First-principles data

r²SCAN run on Pd2Au3Sn8 in P2/m finished: elastic constant C46 = 17.4 GPa
r²SCAN run on GaIn6Mg2 in C2/m finished: elastic constant C44 = 10.7 GPa, elastic constant C55 = 9.4 GPa, elastic constant C66 = 9.6 GPa, elastic constant C15 = -1.2 GPa, elastic constant C25 = 0.2 GPa, elastic constant C35 = 0.4 GPa
r²SCAN run on CoErGe in Pnma finished: elastic constant C11 = 191 GPa, elastic constant C12 = 41.5 GPa, elastic constant C13 = 61.5 GPa, elastic constant C22 = 212 GPa, elastic constant C23 = 77.3 GPa, elastic constant C33 = 147 GPa
r2SCAN+rVV10 run on HgSn3SbAs in P21/m finished: elastic constant C11 = 77.3 GPa, elastic constant C12 = 54.5 GPa, elastic constant C13 = 26.1 GPa, elastic constant C22 = 79.6 GPa, elastic constant C23 = 21.8 GPa, elastic constant C33 = 125 GPa
r²SCAN run on Fe2IrZn in P4/mmm finished: elastic constant C11 = 240 GPa, elastic constant C12 = 191 GPa, elastic constant C13 = 157 GPa, elastic constant C33 = 260 GPa, elastic constant C44 = 121 GPa, elastic constant C66 = 134 GPa
r²SCAN run on CGaMoTa in P-3m1 finished: elastic constant C11 = 322 GPa, elastic constant C12 = 118 GPa, elastic constant C13 = 171 GPa, elastic constant C33 = 310 GPa, elastic constant C44 = 152 GPa, elastic constant C14 = -6.4 GPa
r2SCAN+rVV10 run on InSb2Se in C2/m finished: elastic constant C44 = 25.4 GPa, elastic constant C55 = 11.6 GPa, elastic constant C66 = 7.0 GPa, elastic constant C15 = 13.9 GPa, elastic constant C25 = 1.0 GPa, elastic constant C35 = 7.9 GPa
r²SCAN run on Cu2Ge4O13Sc2 in P2_1/m finished: elastic constant C44 = 40.0 GPa, elastic constant C55 = 55.0 GPa, elastic constant C66 = 36.3 GPa, elastic constant C15 = 8.3 GPa, elastic constant C25 = 16.2 GPa, elastic constant C35 = 4.9 GPa